ZrO(SO4) (C2/c) by HSE -> theoretical minimum direct band gap 5.87 eV, theoretical SOC-corrected band gap 5.85 eV
Ga2MnCl4 (Pbam, #55) by HSE -> theoretical minimum direct band gap 3.29 eV
cesium lithium tungstate (Cc, #9) by HSE -> theoretical minimum direct band gap 6.27 eV, theoretical SOC-corrected band gap 6.27 eV, theoretical smallest direct gap including spin–orbit coupling (SOC) 6.27 eV
vanadium dioxyfluoride (P1, #1) by HSE -> theoretical minimum direct band gap 3.03 eV, theoretical SOC-corrected band gap 3.01 eV
C9H18AgClN6S3 (R3c, #161) by HSE -> theoretical minimum direct band gap 4.52 eV, theoretical SOC-corrected band gap 4.48 eV
Ta2Eu4Na2K2O13 (C2/c, #15) by HSE -> theoretical minimum direct band gap 3.24 eV
Rb2SrSe2O6 (R-3m, #166) by HSE -> theoretical minimum direct band gap 5.78 eV, theoretical SOC-corrected band gap 5.72 eV
Sr3AsP (C2/c) by HSE -> theoretical minimum direct band gap 1.48 eV, theoretical SOC-corrected band gap 1.48 eV